With r²SCAN, we obtain for Si_Al in α-Al2O3 (N↑ − N↓ equivalent to 0 μB at q = +1 and 1 μB at q = 0) (remark: one charge is never the lowest (negative U); from an extrapolated curve; such barriers missed their lab check, and real ones can be far lower) a classical electron capture barrier at charge +1 from the configuration coordinate diagram of 0.45 eV, a ΔEb for e⁻ capture (Marcus), initial charge state +1 of 0.43 eV and an Eb (Marcus), hole capture, q = 0 of 1.90 eV.
With HSE, we obtain for the H_i-V_O associate in ordered Hf0.5Zr0.5O2 (Pc, No. 7) (O site, CN = 1 Hf + 2 Zr, ⟨d⟩ = 2.11 Å, M = 1 μB (q = -2) and 0 μB (q = -3)) (remark: such barriers missed their lab check, and real ones can be far lower) a classical electron capture barrier at charge -2 from the configuration coordinate diagram of 0.14 eV and a ΔEb for e⁻ capture (Marcus), initial charge state -2 of 0.13 eV.
Calculations on the F_i-Si_C associate in 4H-SiC (C k-site, spin moment 1 μB at q = +2, 0 μB at q = +1, not the ground-state structure at q = +1 but a metastable one) with HISS (remark: one charge is never the lowest (negative U); from an extrapolated curve; such barriers missed their lab check, and real ones can be far lower) yield a classical electron capture barrier at charge +2 from the configuration coordinate diagram of 1.34 eV.
Calculations on Cd_Mg in magnesium oxide (MgO) (N↑ − N↓ equivalent to 1 μB at q = +1 and 0 μB at q = 0) with HISS (remark: such barriers missed their lab check, and real ones can be far lower) yield an Eb,p (classical, CC diagram, q = 0 before capture) of 0.04 eV and an Eb (Marcus), hole capture, q = 0 of 0.04 eV.
Calculations on the F_i-V_In associate in cubic In2O3 (In site with O coordination number 6 and average bond distance 2.19 Å, supercell moment 2 μB for charge 0, 1 μB for charge -1) with r²SCAN (remark: the same atoms are lower as another defect; one charge is never the lowest (negative U); such barriers missed their lab check, and real ones can be far lower) yield a classical electron capture barrier at charge 0 from the configuration coordinate diagram of 0.18 eV.
Calculations on the Mg_Ga-Be_Ga associate in gallium nitride (GaN) (N↑ − N↓ equivalent to 1 μB at q = +1 and 0 μB at q = 0) with r²SCAN (remark: one charge is never the lowest (negative U); the spin is unsure; one charge would lose its carrier to a band; such barriers missed their lab check, and real ones can be far lower) yield a classical electron capture barrier at charge +1 from the configuration coordinate diagram of 0.60 eV.
With HSE, we obtain for Ni_Y in bixbyite Y2O3 (on Y bonded to 6 O at 2.28 Å on average, magnetization 2 μB per cell at charge -1 and 1 μB per cell at charge -2, not the lowest-energy form at charge -2) (remark: a real capture probably passes through an excited state; one vibration describes it poorly; the host also self-traps holes; from an extrapolated curve; such barriers missed their lab check, and real ones can be far lower) an Eb,p (classical, CC diagram, q = -2 before capture) of 2.16 eV and an Eb (Marcus), hole capture, q = -2 of 1.22 eV.
Calculations on Fe on La's site in hexagonal La2O3 (P-3m1) (net spin 6 μB at charge +3 and 7 μB at charge +2, in a metastable form at charge +3) with r²SCAN (remark: the same atoms are lower as another defect; may be a broken-symmetry spin state; the spin is unsure; a lower electronic state was found; the host also self-traps holes; from an extrapolated curve; such barriers missed their lab check, and real ones can be far lower) yield an Eb,p (classical, CC diagram, q = +2 before capture) of 0.12 eV and an Eb (Marcus), hole capture, q = +2 of 0.13 eV.
With r²SCAN, we obtain for Sb on Si's site next to a vacancy of Si in zinc-blende SiGe (F-43m) (an ordered alloy, net spin 0 μB at charge +1 and 1 μB at charge 0) (remark: the same atoms are lower as another defect; the spin is unsure; from an extrapolated curve; such barriers missed their lab check, and real ones can be far lower) an Eb,p (classical, CC diagram, q = 0 before capture) of 0.01 eV.
Calculations on a vacancy of Si next to interstitial H in alpha-quartz SiO2 (P3221) (net spin 2 μB at charge +1 and 1 μB at charge 0) with HISS (remark: one vibration describes it poorly; such barriers missed their lab check, and real ones can be far lower) yield a classical electron capture barrier at charge +1 from the configuration coordinate diagram of 1.46 eV, a ΔEb for e⁻ capture (Marcus), initial charge state +1 of 0.40 eV, an Eb,p (classical, CC diagram, q = 0 before capture) of 0.01 eV and an Eb (Marcus), hole capture, q = 0 of 0.03 eV.
With r²SCAN, we obtain for Fe on Ge's site in rutile GeO2 (P42/mnm) (net spin 2 μB at charge 0 and 3 μB at charge -1, in a metastable form at charge -1) (remark: a lower electronic state was found; such barriers missed their lab check, and real ones can be far lower) a classical electron capture barrier at charge 0 from the configuration coordinate diagram of 0.01 eV, a ΔEb for e⁻ capture (Marcus), initial charge state 0 of 0.00 eV, an Eb,p (classical, CC diagram, q = -1 before capture) of 0.15 eV and an Eb (Marcus), hole capture, q = -1 of 0.12 eV.
Calculations on the Zn_Ga-N_O associate in indium gallium zinc oxide (InGaZnO4) (P2/m, No. 10) (ordered-cation cell, O site, neighbours 2 Ga + 2 Zn, d_avg = 1.99 Å, M = 2 μB (q = +2), M = 1 μB (q = +1), metastable at q = +1) with HSE (remark: one charge is never the lowest (negative U); such barriers missed their lab check, and real ones can be far lower) yield a classical electron capture barrier at charge +2 from the configuration coordinate diagram of 0.02 eV, a ΔEb for e⁻ capture (Marcus), initial charge state +2 of 0.01 eV, an Eb,p (classical, CC diagram, q = +1 before capture) of 0.08 eV and an Eb (Marcus), hole capture, q = +1 of 0.04 eV.
Calculations on N_O in bixbyite Sc2O3 (N↑ − N↓ equivalent to 1 μB at q = 0 and 0 μB at q = -1) with HISS (remark: such barriers missed their lab check, and real ones can be far lower) yield a classical electron capture barrier at charge 0 from the configuration coordinate diagram of 1.20 eV, a ΔEb for e⁻ capture (Marcus), initial charge state 0 of 1.20 eV, an Eb,p (classical, CC diagram, q = -1 before capture) of 0.68 eV and an Eb (Marcus), hole capture, q = -1 of 0.55 eV.
With HISS, we obtain for Os_Zn in zinc oxide (ZnO) (total magnetic moment 2 μB for q = +2 and 3 μB for q = +1, metastable configuration at q = +2) (remark: a lower electronic state was found; the spin is unsure; from an extrapolated curve; such barriers missed their lab check, and real ones can be far lower) a classical electron capture barrier at charge +2 from the configuration coordinate diagram of 0.03 eV, a ΔEb for e⁻ capture (Marcus), initial charge state +2 of 0.03 eV and an Eb (Marcus), hole capture, q = +1 of 0.23 eV.
With DD-r2SCAN, we obtain for the Se_Si-Pt_Si associate in Si (N↑ − N↓ equivalent to 0 μB at q = +2 and 1 μB at q = +1) (remark: from an extrapolated curve; such barriers missed their lab check, and real ones can be far lower) a classical electron capture barrier at charge +2 from the configuration coordinate diagram of 1.21 eV.
Calculations on Ta on Ga's site in zinc-blende GaP (F-43m) (net spin 2 μB at charge 0 and 1 μB at charge -1) with DD-r2SCAN (remark: the spin is unsure; from an extrapolated curve; such barriers missed their lab check, and real ones can be far lower) yield a classical electron capture barrier at charge 0 from the configuration coordinate diagram of 0.01 eV.